First-principles data

Cd at the Σ5 (210)[001] symmetric tilt grain boundary in fcc Al (one solute atom per 0.89 nm²) was studied in r²SCAN (remark: not checked against measurements), where its ΔE_seg,FS from substitutional bulk Al, minimum-energy site on either fracture surface, negative if bound equals -0.87 eV.